DFT results

Q: What does a mean-field microkinetic model on optB88-vdW//rev-vdW-DF2 (worse than guessing on published processes) give for CoSi growth by thermal ALD from cobalt acetylacetonate, Co(acac)3, followed by SiH$_2$I$_2$ on a CoSi(100) surface terminated by both Co and Si (doses: 10 Pa for 2 s then 100 Pa for 10 s, with 5 s purges, acac: acetylacetonate) (remark: this model missed its lab check; the model has no sink for the precursor's carbon, so any that stays limits growth; some by-products' volatility is assumed; self-limited growth, off the film's composition, with solid C favoured)?
A: The net per-cycle Co growth at 400 °C is 0.17 atoms/nm² and the net per-cycle Si growth at 400 °C is 0.34 atoms/nm².

Q: What does r2SCAN + T-matrix and Boltzmann transport give for bromine replacing oxygen in MgO (net charge +1 per defect, number density 1 x 10^20/cm^3, scattering by free charge carriers excluded) (remark: this method missed its lab check on dopants that give free carriers; the defect's scattering is probably a little low)?
A: The mode-averaged phonon-defect scattering rate at 2 THz with only the interatomic force constants (IFCs) perturbed is 0.16 ns⁻¹, the mode-averaged phonon-defect scattering rate at 3 THz with only the interatomic force constants (IFCs) perturbed is 1.1 ns⁻¹, the mode-averaged phonon-defect scattering rate at 4 THz with only the interatomic force constants (IFCs) perturbed is 5.0 ns⁻¹, the mode-averaged phonon-defect scattering rate at 6 THz with only the interatomic force constants (IFCs) perturbed is 77 ns⁻¹, the mode-averaged phonon-defect scattering rate at 8 THz with only the interatomic force constants (IFCs) perturbed is 230 ns⁻¹ and the mode-averaged phonon-defect scattering rate at 12 THz with only the interatomic force constants (IFCs) perturbed is 240 ns⁻¹.

Q: What does RPBE give for Cu adatom (single) on Cu(100), top layer Cu_3Mn in composition (remark: not checked against measurements; the added element's arrangement is assumed)?
A: The adatom migration barrier for hopping in the most favourable direction is 0.475 eV and the exchange diffusion barrier with a surface atom is 0.802 eV.

Task: estimate the r2SCAN+rVV10 result for polar orthorhombic (Pca21) ZrO2 with Ba on 3.12% of the cation sites and compensating vacancies on 1.56% of the O sites (clamped to the polar phase's (001) plane at -3% biaxial strain, in its own lowest orientation, one quasi-random Zr31BaO63 cell) (remark: not checked against measurements).
Answer: smallest pseudocubic lattice constant 4.910 Å, second-longest pseudocubic lattice parameter 5.133 Å and largest pseudocubic lattice parameter 5.346 Å

Q: What does r2SCAN on r2SCAN+rVV10 geometries give for a Ti atom (bonded to 4 Br, and to 2 O of the surface) of intact adsorbed TiBr4 on Al$_2$O$_3$ (amorphous, 7.2 surface OH per nm²) (surface coverage 0.90 nm⁻²) (remark: one small patch, and a learned potential made the glass; the surface is metastable, as it has a lower form; partly dissociated, with a bond stretched by over 18%; a bond of the surface opens; less sure, as electrons probably drifted into a level that the hole pulls down)?
A: The net Bader charge of the core-ionized titanium atom, core-hole charge included is 1.76 e and the adsorbate's uptake of Bader electrons in response to core ionisation (overstates the charge transfer) is 0.41.

Task: estimate the r2SCAN on r2SCAN+rVV10 geometries result for a freestanding (001)-oriented nonpolar Pbcn ZrO$_2$ thin film with a thickness of 6 cation layers (indexed in a 5.0 × 5.6 × 5.2 Å basis, double-sided H$_2$O adsorption, 2 per side per 28 Å² cell) (remark: not checked against measurements).
Answer: energy of the uncleaved crystal above the bulk monoclinic phase (space group P21/c) 125.9 meV per cation

Q: What does r2SCAN on r2SCAN+rVV10 geometries give for a surface Ni atom (bonded to 4 Si, and to Cl of the adsorbate; 0.1 Å above the adsorbate-free surface's top heavy atom) beside reacted BCl3 (split into BCl2 (on Ni and Si) and Cl (on Si)) on bare, unpassivated NiSi(010) (space group No. 62, Pnma setting, b shortest) (surface coverage 0.89 nm⁻²) (remark: the thin slab distorts; the surface is metastable, as it has a lower form; other products may be lower)?
A: The ground-state Bader charge of Ni is -0.29 e and the net Bader charge of the core-ionized nickel atom, core-hole charge included is 0.06 e.

Task: estimate the LDA on r2SCAN geometries result for slip by 1/6[11-2] on the (111) plane in InP (F-43m) (glide set, p = 10×10²⁰ cm⁻³) (remark: not checked against measurements).
Answer: unstable SFE with out-of-plane relaxation only 992 mJ/m² and GSFE at full slip (normal relaxation only) 21.4 mJ/m²